At the r2SCAN level, RaO$_2$ (C2/m, no. 12) shows a static dielectric constant ε$_0$ of 13.
According to PBEsol, MgZn$_3$S$_3$Se (Amm2, no. 38) has a static dielectric constant ε$_0$ of 9.
According to r2SCAN, La$_2$Pb$_2$S$_3$OCl$_2$ (Pm, no. 6) has a static dielectric constant ε$_0$ of 11.
At the AM05 level, NaLi$_2$BrI$_2$ (I4/mmm, no. 139) (under 2 GPa) shows a static dielectric constant ε$_0$ of 11.